monoclinic hafnium oxide, In(Hf)–F(O) complex, charge +1, spin 1/2, on the O site with 3 Hf at a mean 2.08 Å, about C1 symmetry, nucleus: Hf with 7 O at 2.04 to 2.20 Å, 2.14 Å from the atom with the most spin by HSE06 -> net spin on the atom (in its Voronoi cell) -0.015 electrons, net s spin on the atom (in its PAW sphere) -0.001 electrons, net p spin on the atom (in its PAW sphere) -0.001 electrons, net d spin on the atom (in its PAW sphere) -0.016 electrons
4H-silicon carbide, vanadium substitutional on Si next to a P substitutional on Si, 4H polytype, charge +1, spin 1/2, on the quasi-cubic site of Si and the quasi-cubic site of Si, about C1 symmetry, nucleus: C with 3 Si at 1.87 to 1.88 Å and 1 V at 1.98 Å, 1.98 Å from the atom with the most spin by r²SCAN on HSE06 geometries -> net spin on the atom (in its Voronoi cell) -0.007 electrons